Calculated properties

crystal; symmetry; case; theory; incompressibility [GPa]
alpha-Ta2C; P-3m1; -; HSEsol; 291
Ba2AgIrS4; Amm2; 2 + 2 superlattice; PBEsol; 46